ThCr2Si2-type BaPd<sub>2</sub>As<sub>2</sub>, started as I4/mmm by PW91 → electronic density of states near the Fermi level (within about 0.2 eV) 0.435 states/eV per atom
Mn<sub>2</sub>Al<sub>2</sub>PbSn in #99, on the lattice of Mn2Al2PbGe by LDA → electronic density of states near the Fermi level (within about 0.2 eV) 0.733 states/eV per atom, electron spin polarization in an energy window around E<sub>F</sub> -64.29 %, largest atomic spin magnetic moment 1.484 μB
bcc scandium by PBE → electronic density of states near the Fermi level (within about 0.2 eV) 2.587 states/eV per atom, avg. Fermi velocity v<sub>F</sub> 2.243 10⁵ m/s, C11 52.48 GPa, C12 53.09 GPa, C44 31.26 GPa, G<sub>VRH</sub> 11.47 GPa; vs expt.: Sc (hexagonal, P63/mmc): shear modulus 29.1 GPa
Ge<sub>2</sub>SiC in #25, at 9 GPa by PBEsol → electronic density of states near the Fermi level (within about 0.2 eV) 0.138 states/eV per atom